Calculated properties

CaZn2O3 (Immm); DFT-PBEsol; volume 11.5 Å³ per atom
CuRbC2 (P42/mmc, tetragonal); M05-2X; calculated widest gap near the Fermi level 5.810 eV; calculated gap between filled and empty levels 5.810 eV
VTi5N3 (Cmmm, orthorhombic), sulfur at the nitrogen position (S_N) (site 4 of 4), 1-in-12 replacement; DFT (r2SCAN); density of states within about 0.4 eV of the Fermi level 0.549 states/eV per atom
ZnPb5S5Te (Cm, monoclinic), bismuth at the sulfur position (BiS) (site 1 of 5), 1-in-10 replacement; DFT (r2SCAN); calculated widest gap near the Fermi level 0.561 eV; calculated gap between filled and empty levels 0.000 eV